{"formula": "As1 Ge1 Mg1 P1", "sg": "I2₁2₁2₁", "xc": "PET-MAD-S 1.6 (machine-learned potential)", "energy of formation [eV/atom]": -0.4}
{"formula": "Nb5 P1 Si2", "sg": "Fmmm", "case": "Sb-for-P substitution, substituted fraction x = 1/4", "xc": "SOGGA", "density of states within about 0.4 eV of the Fermi level [states/eV per atom]": 0.534}
{"formula": "Mg2AlGa3Te8", "sg": "C2", "xc": "HSE06", "hole mass (harmonic mean over directions) [m_e]": 0.348, "energy of mixing from MgGa2Te4 and MgAl2Te4 in the I-4 structure [meV/atom]": 0.668}
{"formula": "Ag1 In9 Ni5", "sg": "P31m", "case": "Cd-for-In substitution (next to 1 Ag, 6 In and 4 Ni), 5.56% Cd substitution", "xc": "PBEsol", "density of states within about 0.4 eV of the Fermi level [states/eV per atom]": 0.328}
{"formula": "(101̄1) Ba1 Cu4 P2 surface", "sg": "R3̄m", "case": "film thickness 6.9 Å", "xc": "r²SCAN+SOC", "remark": "doubtful: the cells may differ in a second way, such as a distortion that only some of them made, so their differences needn't come from the stated change", "work function [eV]": 1.4}
{"formula": "Al1 As1 Ga4 Sb4", "sg": "R3m", "xc": "OFR2", "density of states within about 0.4 eV of the Fermi level [states/eV per atom]": 0.051}
{"formula": "Ca2 Ga1 In3 Pt2", "sg": "Cm", "case": "Y-for-Ca substitution (next to 3 Ga, 7 In and 3 Pt), substituted fraction x = 1/8", "xc": "r2SCAN", "density of states within about 0.4 eV of the Fermi level [states/eV per atom]": 0.393}
{"formula": "N8 Ta1 Y3 Zr3", "sg": "R3̄m", "case": "neutral native Ta interstitial, 60 atoms per supercell", "xc": "OFR2", "density of states within about 0.4 eV of the Fermi level [states/eV per atom]": 0.208}
{"formula": "Ca2 Mg4 Zn1", "case": "(0001) slab, thickness: approx. 15 Å, indexing: ordered cell, substitution: Li for outermost Mg", "xc": "HSE06", "density of states within about 0.2 eV of the Fermi level [states/eV per atom]": 0.473}
{"formula": "K2In3", "sg": "I4/mmm", "xc": "r2SCAN", "remark": "doubtful: it includes the strain energy of another functional's geometry", "energy of formation [eV/atom]": -0.3}
{"formula": "HfRh6SiP3", "sg": "P-6", "case": "neutral Rh vacancy (11-fold site), 33-atom cell, from the pure elements", "xc": "HSE06", "remark": "doubtful: it includes the strain energy of another functional's geometry", "defect formation energy [eV]": 2.4}
{"formula": "(010) Cd1 Hg1 Mg2 Se4 surface", "sg": "Cm", "case": "film thickness 10.7 Å", "xc": "HSE06", "electron affinity [eV]": 4.0}
{"formula": "Ge1 Rb2 Zn1", "sg": "Cmcm", "xc": "PET-OMAD-S+D3(BJ) (machine-learned potential)", "remark": "without LO-TO splitting", "top optical phonon [cm-1]": 282}
{"formula": "Hf1 Sc2 Ti1 Zr4", "sg": "P4/mmm", "case": "neutral Ti antisite on the Sc site (next to 4 Hf and 8 Zr), pure-element reservoirs, 32-atom supercell", "xc": "r²SCAN+D3(BJ)", "remark": "doubtful: it includes the strain energy of another functional's geometry", "defect formation energy [eV]": 0.2}
{"formula": "CaPd2Ga3", "sg": "P6/mmm", "case": "Al substituting for Ga, 1 in 18", "xc": "HSE03", "density of states within about 0.4 eV of the Fermi level [states/eV per atom]": 0.368}
{"formula": "LaPdSi", "sg": "I41md", "xc": "MS-PBEl", "density of states within about 0.2 eV of the Fermi level [states/eV per atom]": 0.578}
{"formula": "B2 Ir5 Mg2 Mn1", "sg": "P4/mbm", "case": "neutral Ir antisite on the Mn site, pure-element reservoirs, 40-atom supercell", "xc": "r2SCAN", "remark": "not the ground state; doubtful: it includes the strain energy of another functional's geometry", "defect formation energy [eV]": 1.9}
{"formula": "Al3 Fe4", "case": "(001) slab, roughly 10 Å in thickness, a {100} face of the cubic parent, outermost aluminum substituted with silicon", "xc": "PBEsol+SOC", "net moment [μB/atom]": 1.2}
{"formula": "(100) Br2 O1 Rb4 surface", "sg": "I4/mmm", "case": "film thickness 13.5 Å", "xc": "LDA", "ionization energy [eV]": 2.6}
{"formula": "Al3 Ga4 P7", "sg": "Imm2", "case": "neutral Al vacancy (site 2 of 2), 28 atoms per supercell", "xc": "PBEsol", "remark": "doubtful: the moment doesn't fit the electron count, so bands are partly filled on this k-mesh", "net spin moment of the cell [μB]": 0.811, "largest spin moment on one atom [μB]": 0.155}
{"formula": "In3Te", "sg": "Pnma", "case": "(001) surface, 6.5 Å film", "xc": "LDA", "remark": "doubtful: it includes the strain energy of another functional's geometry", "surface energy [J/m2]": 0.3}
{"formula": "(100) Ca1 Ga2 N4 Si1 surface", "sg": "I4̄2m", "case": "film thickness 12.3 Å", "xc": "HSE06", "calculated smallest direct gap [eV]": 1.493}
{"formula": "Ge1 Ir4 Si3 Ti4", "sg": "Pm", "xc": "r²SCAN+D3(BJ)", "calculated band gap [eV]": 0.0}
{"formula": "Al2 B1 Ga2 In1 P6", "sg": "Cm", "xc": "r²SCAN-L", "mean electron mass [m_e]": 0.23}
{"formula": "Mo2 S1 Se3", "case": "Cl-for-Se substitution (site 2 of 3) in a sheet, substituted fraction x = 1/18", "xc": "PBEsol", "remark": "doubtful", "work function [eV]": 4.1}
{"formula": "As2 Cd1", "sg": "I4₁22", "case": "Ni-for-Cd substitution, substituted fraction x = 1/8", "xc": "r2SCAN", "calculated gap between filled and empty levels [eV]": 0.105}
{"formula": "B2 VRu", "case": "Ge-for-vanadium substitution, 6.25% Ge substitution", "xc": "r2SCAN", "remark": "doubtful", "spin polarisation near the Fermi level [%]": 54.74, "net spin moment of the cell [μB]": 10.17, "largest spin moment on one atom [μB]": 1.099}
{"formula": "Al6 As1 N1 Sb4", "sg": "C2", "case": "Se-for-Sb substitution (site 1 of 4), substituted fraction x = 1/16", "xc": "PET-MAD-S 1.6 (machine-learned potential)", "substitution energy [eV]": -1.3}
{"formula": "TiO₂-II", "case": "Re-for-Ti substitution, substituted fraction x = 1/8", "xc": "mBEEF", "remark": "doubtful: it includes the strain energy of another functional's geometry", "substitution energy [eV]": 6.5}
{"formula": "Ir1 Ni5", "sg": "P6̄2m", "case": "neutral Ni antisite on the Ir site, 36 atoms per supercell", "xc": "r2SCAN", "density of states within about 0.4 eV of the Fermi level [states/eV per atom]": 1.247, "spin polarisation near the Fermi level [%]": -71.15, "largest spin moment on one atom [μB]": 0.911}
{"formula": "Pd3 S8", "sg": "R3̄", "case": "Se-for-S substitution (4-fold site), substituted fraction x = 1/24", "xc": "r2SCAN", "substitution energy [eV]": 0.2}
{"formula": "(0001) Co1 Cu1 surface", "sg": "R3̄m", "case": "film thickness 16.4 Å", "xc": "r2SCAN", "density of states within about 0.2 eV of the Fermi level [states/eV per atom]": 0.556, "spin polarisation near the Fermi level [%]": -48.16, "largest spin moment on one atom [μB]": 1.889}